compound & system & theory & remark & electron-impact TICS at 70 eV [Å²] & electron-impact TICS at 100 eV [Å²] & electron-impact TICS at 200 eV [Å²] & electron-impact TICS at 500 eV [Å²] & electron-impact TICS at 1000 eV [Å²] \\
\hline
gaseous SiH2(NHtBu)2 & name: bis(tert-butylamino)silane (BTBAS) & binary-encounter-Bethe (BEB) theory on Hartree-Fock orbitals with an ωB97M-V threshold & not checked against measurements & 28.9 & 28.2 & 22.4 & 13.1 & 7.92 \\
gaseous SnMe(OH) & name: hydroxo(methyl)tin & binary-encounter-Bethe (BEB) theory on Hartree-Fock orbitals with an ωB97M-V threshold & not checked against measurements & 8.91 & 8.52 & 6.62 & 3.83 & 2.31 \\
gaseous EtNH2 & name: ethylamine & binary-encounter-Bethe (BEB) theory on Hartree-Fock orbitals with an ωB97M-V threshold & not checked against measurements & 8.13 & 7.99 & 6.40 & 3.77 & 2.29 \\
gaseous SiCl(NHMe) & name: chloro(methylamido)silicon & binary-encounter-Bethe (BEB) theory on Hartree-Fock orbitals with an ωB97M-V threshold & not checked against measurements & 11.3 & 10.9 & 8.40 & 4.83 & 2.90 \\
gaseous PtMe2 & name: dimethylplatinum & binary-encounter-Bethe (BEB) theory on Hartree-Fock orbitals with an ωB97M-V threshold & not checked against measurements; Hartree-Fock's electronic state may differ from DFT's & 12.9 & 12.5 & 9.97 & 5.90 & 3.59 \\
gaseous GaH & name: gallium monohydride & binary-encounter-Bethe (BEB) theory on Hartree-Fock orbitals with an ωB97M-V threshold & not checked against measurements & 4.20 & 3.90 & 3.02 & 1.88 & 1.21 \\
gaseous Pd(O2CH) & name: (formato)palladium & binary-encounter-Bethe (BEB) theory on Hartree-Fock orbitals with an ωB97M-V threshold & not checked against measurements; Hartree-Fock's electronic state may differ from DFT's & 9.68 & 9.90 & 8.55 & 5.40 & 3.38 \\
gaseous SiF(NH2)3 & name: triaminofluorosilane & binary-encounter-Bethe (BEB) theory on Hartree-Fock orbitals with an ωB97M-V threshold & not checked against measurements & 10.6 & 10.7 & 8.91 & 5.43 & 3.34 \\